fcc Tc(0 0 1), 3.9 Å thick layer / PET-OMAD-S (machine-learned potential) / surface formation energy 3.15 J/m²
orthorhombic NiB(0 0 1) (Cmcm, No. 63), 8.9 Å thick layer / GGA-PBEsol / surface formation energy 2.82 J/m²
tetragonal HfZrTiGeO8 (I-4, No. 82) / LDA / directionally averaged hole effective mass (harmonic mean) 1.868 mₑ
Ge2N2O (Cmc21), (110) surface, 4.9 Å film / r²SCAN / theoretical direct band gap 2.602 eV
rhombohedral Ca2N (R-3m, No. 166), C on the N site (CN), 8.33% C doping / GGA-PBE / density of states within about 0.4 eV of the Fermi energy 0.329 states/eV per atom
orthorhombic HfZrO4(0 1 0) (Pmmn, No. 59), 7.2 Å thick layer / HSE06@PBE / ionisation energy 7.06 eV
orthorhombic WO3 (Cmcm, No. 63), F on the O site (FO) (next to 2 W), 4.17% F doping / GGA-PBE / a 5.407 angstrom / length of lattice vector b 5.415 angstrom / c 7.740 angstrom / mean dopant-site bond length (CN = 2) 2.082 angstrom / relative variation of the volume per atom -1.489 %
orthorhombic Ta3NbC4 (Cmmm, No. 65) / optB88-vdW / density of states within about 0.4 eV of the Fermi energy 0.327 states/eV per atom
orthorhombic FeTeS (Pmn2_1, No. 31) / AM05 / enthalpy of formation -0.27 eV atom⁻¹
orthorhombic ZrSnSiGeO8 (Pmmm, No. 47) / GGA-PBEsol (remark: doubtful: the cell and its end members may not have kept one structure) / mixing enthalpy with respect to Pmmm Sn2SiGeO8 and Pmmm Zr2SiGeO8 0.778 meV/atom
orthorhombic NbWS2Se2 (Pmm2, No. 25) / PBE+D3(BJ) / enthalpy of formation -0.88 eV atom⁻¹
cubic Sn5Si3 (P-43m, No. 215) / PET-OMAD-S (machine-learned potential) / G_VRH 23.91 GPa / VRH Young's modulus 62.10 GPa / maximum phonon frequency at Γ (simulation cell) 323.3 cm⁻¹ / enthalpy of mixing ΔH_mix with respect to pure Fd-3m silicon and Fd-3m tin 128.0 meV/atom